Calculated properties

According to DFT-r2SCAN, PtPdV (Fddd) has an average DOS within approximately ±0.4 eV of the Fermi level of 0.737 states/eV per atom and a ΔE relative to the Pmmm configuration of -9.558 meV atom⁻¹. According to DFT-PBEsol, Chevrel-phase Mo6NpSe8 (under biaxial strain of +1.5% in the (0001) plane) has an average DOS within approximately ±0.4 eV of the Fermi level of 0.666 states/eV per atom, a DOS spin polarization near EF of 58.40 %, a maximum site-projected spin moment of 3.728 Bohr magnetons, an E_strained − E_unstrained of 3.474 meV atom⁻¹ and a half-trace of the in-plane stress tensor (compression negative) of 1.900 GPa. According to DFT-HSE06, Ga2AlTi6N3 (C2/m) (in the unit cell of Zr6AlGa2N3) has an average DOS within approximately ±0.4 eV of the Fermi level of 0.447 states/eV per atom. According to DFT-PBEsol, Al3Co6MoHf2 (P4/mmm) (remark: doubtful) has an average DOS within approximately ±0.4 eV of the Fermi level of 0.690 states/eV per atom and a maximum site-projected spin moment of 1.191 Bohr magnetons. According to DFT-r2SCAN, Ag2ZnAlTe4 (Fmm2) has an average DOS within approximately ±0.4 eV of the Fermi level of 0.426 states/eV per atom and a ΔE relative to the I-4 configuration of -2.154 meV atom⁻¹. At the DFT-r2SCAN level, Fe3Mn13 (Amm2) (under biaxial strain of -2.4% in the (100) plane) (remark: doubtful: it relaxed to a cell whose proportions differ from the given one's by over 8%) shows an average DOS within approximately ±0.4 eV of the Fermi level of 0.738 states/eV per atom, a DOS spin polarization near EF of -50.69 %, a maximum site-projected spin moment of 3.752 Bohr magnetons, an E_strained − E_unstrained of 38.24 meV atom⁻¹ and a half-trace of the in-plane stress tensor (compression negative) of -8.149 GPa. According to BEEF-vdW, Mn23C6 (Fm-3m) (at 1.5 GPa) (remark: doubtful) has an average DOS within approximately ±0.4 eV of the Fermi level of 1.036 states/eV per atom. At the DFT-HSE06 level, La2Co2SiGeP2 (P21/m) (no spin) shows an average DOS within approximately ±0.4 eV of the Fermi level of 0.299 states/eV per atom. According to TASK, C8H6N2O2Te4 (P-1) (8 GPa) has an average DOS within approximately ±0.4 eV of the Fermi level of 0.034 states/eV per atom. At the DFT-PBEsol level, TaNb2Mn3 (P4/mmm) shows an average DOS within approximately ±0.4 eV of the Fermi level of 0.460 states/eV per atom. According to WC, IrHfSi (Pnma) has an average DOS within approximately ±0.4 eV of the Fermi level of 0.510 states/eV per atom. At the DFT-HSE06 level, PbTiScN (P-3m1) (P-3m1-ordered, unlike-pair fraction 0%) shows an average DOS within approximately ±0.4 eV of the Fermi level of 0.367 states/eV per atom. At the SOGGA level, Cu7MgS5Se3 (P3m1) (+1.5% biaxial (0001) strain at constant perpendicular cell length) shows an average DOS within approximately ±0.4 eV of the Fermi level of 0.755 states/eV per atom, an E_strained − E_unstrained of 4.160 meV atom⁻¹ and a half-trace of the in-plane stress tensor (compression negative) of 2.518 GPa. According to DFT-r2SCAN, CrZrN2 (C2/m) (spins parallel) has an average DOS within approximately ±0.4 eV of the Fermi level of 0.333 states/eV per atom, a DOS spin polarization near EF of 8.11 % and a maximum site-projected spin moment of 2.716 Bohr magnetons. At the DFT-PBEsol level, Pd5Ni5Ta2 (Pmmm) (uniaxial strain ε = -1% along [010]) shows an average DOS within approximately ±0.4 eV of the Fermi level of 0.774 states/eV per atom, an E_strained − E_unstrained of 0.750 meV atom⁻¹ and a σ_uniaxial (tensile > 0) of -1.817 GPa. At the DFT-r2SCAN level, AlCo3Sc2 (P6_3/mmc) (remark: doubtful: a missing or small moment may come from starting with too little spin, or none) shows an average DOS within approximately ±0.4 eV of the Fermi level of 1.124 states/eV per atom, a GH of 58.28 GPa, a modulus of elasticity (Hill average) of 154.6 GPa, a stiffness matrix element C11 of 257.3 GPa, a stiffness matrix element C12 of 88.18 GPa and a stiffness matrix element C13 of 101.3 GPa.